Crystal; Space group; Case; Method; Remark; ³³S hfcc a_iso [MHz]; b(³³S) [A∥ = a + 2b] [MHz]
monoclinic HfO2; P21/c; S on O's site next to Si on Hf's site, charge -1, spin 1/2, on the O site with 4 Hf at a mean 2.20 Å, about C1 symmetry, nucleus: S with 1 Si at 2.26 Å and 3 Hf at 2.46 to 2.50 Å, part of the defect, 2.26 Å from the atom with the most spin; DD-PBE0 on HSE06 geometries; "this charge is never the stable one; the isotropic part lacks core polarization"; 123; 4.58
wurtzite aluminum nitride; P63mc; S–Ti complex (SN–TiAl), charge +1, spin 1/2, about Cs symmetry, nucleus: S with 3 Al at 2.21 Å and 1 Ti at 2.36 Å, part of the defect, 2.36 Å from the atom with the most spin; r2SCAN on HSE06 geometries; the isotropic part lacks core polarization; -7.99; -0.53